r²SCAN+rVV10 run on orthorhombic BaHo2S4 (No. 62) finished: E_form = -2.5 eV/atom
r²SCAN run on BaPtPuS3 (Cmcm) finished: E_form = -1.8 eV/atom
r²SCAN run on Ta5NbPt2 (P-4m2) finished: E_form = -0.5 eV/atom
r²SCAN run on cubic Na4LiPu3O12 (No. 229) finished: E_form = -2.4 eV/atom